LAK on r²SCAN geometries run on amorphous indium-zinc oxide (1:3 In:Zn), O atom (bonded to 4 Zn; 3.13 Å from the defect) at interstitial H (charge -1; as a hydroxyl; nearest metals Zn at 2.2 Å, Zn at 2.4 Å, Zn at 2.4 Å, In at 2.6 Å and Zn at 2.7 Å) (remark: such values missed their lab check; a learned potential made the glass; it may ionize in a larger cell; metals trap two of the electrons, and in HSE06 such forms are almost never as stable as charge +1; includes a lasting rearrangement of the glass) finished: ¹⁷O C_Q = -2.34 MHz
r²SCAN+rVV10 run on freestanding (001)-oriented Hf0.5Zr0.5O2 thin film 3 cation layers thick, cut from the ferroelectric orthorhombic Pca2_1 phase, c-axis polarization, alternating hafnium and zirconium planes, uncovered surfaces (remark: not checked against measurements; includes the effect of the field from its faces' net charge; it may have no barrier to the lower form; only metastable) finished: excess normal force per unit width per face along the 5.04 Å cell edge (positive in tension) = 0.73 N/m, excess stress per surface transverse to the 5.04 Å cell edge (positive values tensile) = -3.03 N/m, magnitude of the excess stress σ_xy per face (x along the 5.04 Å cell edge) = 0.07 N/m